Compound; System; Theory; Remark; Result
adsorbate-free Si(001)-2×1 with one C atom on the nearest crystallographically similar top site not bonded to the site; reaction GeH4(g) → GeH3* + H* (dissociative adsorption) at the two atoms of one dimer (bare Si and bare Si), 2.36 nm² supercell; transition-state theory on r2SCAN+rVV10; this method missed its lab check on barriers; "log10 of the rate constant of crossing the barrier in s⁻¹ (from the adsorbed state, 800 °C) 10.9; log10 of the rate constant of crossing the barrier in s⁻¹ (from the adsorbed state, 1000 °C) 11.1"
Si₀.₅Ge₀.₅(100)-(2×1) with one Cl per dimer atom; "etch step (*Ge)GeCl3 + Cl(g) → *Ge• + GeCl4(g) (Cl• breaking the last Ge-Ge back bond; once the site has reacted with 2 Cl2), site where one germanium atom initially binds three chlorine atoms at 2.17, 2.17 and 2.18 Å and a second germanium at 2.57 Å, in-plane cell area 1.22 nm²"; transition-state theory on HSE06-D3(BJ)//r2SCAN+rVV10 with a ωB97M-V cluster correction; "r2SCAN+rVV10 missed its lab check on barriers; a lower path may exist; includes the strain of a crowded layer; one random arrangement of the alloy; semilocal DFT tends to lower or remove radicals' barriers"; "log10 of the rate constant of crossing the barrier in s⁻¹ (from the adsorbed state, 25 °C) 2.8; log10 of the rate constant of crossing the barrier in s⁻¹ (from the adsorbed state, 250 °C) 6.9"
otherwise clean Si(111)-2×2 with adatoms; reaction H* + H* → H2(g) (recombinative desorption) at an adatom and the nearest rest atom (Si-H and Si-H), 1.54 nm² cell; transition-state theory on rev-vdW-DF2//r2SCAN+rVV10; r2SCAN+rVV10 missed its lab check on barriers; "log10 of the rate constant of crossing the barrier in s⁻¹ (400 °C) -1.6; log10 of the rate constant of crossing the barrier in s⁻¹ (600 °C) 1.9; log10 of the rate constant of crossing the barrier in s⁻¹ (800 °C) 4.1; log10 of the rate constant of crossing the barrier in s⁻¹ (1000 °C) 5.6"
α-cristobalite SiO₂(101) with 4.9 Q3 silanols (single Si-OH) per nm²; "reaction O-SiH2(NHtBu)* + H2O + H2O → O-SiH2(OH)* + tBuNH2 + H2O (co-reactant's ligand exchange; following O-H* + SiH2(NHtBu)2 → O-SiH2(NHtBu)* + tBuNH2; the grafted Si is bonded to one O of the surface), 1.63 nm² supercell"; transition-state theory on RPBE//r2SCAN+rVV10; "r2SCAN+rVV10 missed its lab check on barriers; a higher saddle may lie on the way; a lower path may exist; the products lie above the transition state"; "log10 of the rate constant of crossing the barrier in s⁻¹ (from the adsorbed state, 100 °C) 0.4; log10 of the rate constant of crossing the barrier in s⁻¹ (from the adsorbed state, 200 °C) 2.7; log10 of the rate constant of crossing the barrier in s⁻¹ (from the adsorbed state, 300 °C) 4.1; log10 of the rate constant of crossing the barrier in s⁻¹ (from the adsorbed state, 400 °C) 5.2"